Computed values

[HISS] Zr2PtGa2 in P4/mbm: mean density of states in a window of roughly ±0.4 eV centred on E_F = 0.247 states/eV per atom
[HISS] Ti4AlSnC2 in P-6m2: mean density of states in a window of roughly ±0.4 eV centred on E_F = 0.310 states/eV per atom
[vdW-DF-cx] triclinic ordered TiTa0.5Nb1.5 in P-1: mean density of states in a window of roughly ±0.4 eV centred on E_F = 1.471 states/eV per atom
[LDA] tetragonal MgY3Ag4 in P4/mmm: mean density of states in a window of roughly ±0.4 eV centred on E_F = 0.763 states/eV per atom
[r²SCAN+rVV10+SOC] La3RuTe in C2/m (remark: doubtful: the cells may differ in a second way, such as a distortion that only some of them made, so their differences needn't come from the stated change): mean density of states in a window of roughly ±0.4 eV centred on E_F = 0.668 states/eV per atom
[r2SCAN] cubic Mg3AuN in Pm-3m, Se substituting for N, 1/8 substitution: mean density of states in a window of roughly ±0.4 eV centred on E_F = 0.301 states/eV per atom
[r2SCAN] monoclinic HfZrO in P2/m: mean density of states in a window of roughly ±0.4 eV centred on E_F = 0.386 states/eV per atom, G_VRH = 110.9 GPa, Hill Young's modulus E_H = 274.4 GPa, mixing energy relative to Zr2O and Hf2O in the Pnnm structure = 3.596 meV/atom, Voigt-Reuss-Hill Poisson ratio ν_VRH = 0.237, longitudinal sound velocity v_l (polycrystalline) = 5.629 km/s
[LAK] hexagonal LaPdP in P6_3/mmc, Ba substituting for La, 1/8 substitution (remark: doubtful): mean density of states in a window of roughly ±0.4 eV centred on E_F = 0.167 states/eV per atom
[PBEsol] monoclinic NbAu2Ag in Cm: mean density of states in a window of roughly ±0.4 eV centred on E_F = 0.604 states/eV per atom
[r²SCAN+rVV10] tetragonal Ta4V3Rh in P4/mmm, Ti substituting for vanadium (site 3 of 3), 1/12 substitution: mean density of states in a window of roughly ±0.4 eV centred on E_F = 1.085 states/eV per atom
[LDA] IrCoCu2Al6 in P3m1, neutral Cu-on-Co antisite, 40-atom cell: mean density of states in a window of roughly ±0.4 eV centred on E_F = 0.247 states/eV per atom
[r2SCAN] Hf5ZrC6 in P-3m1: mean density of states in a window of roughly ±0.4 eV centred on E_F = 0.128 states/eV per atom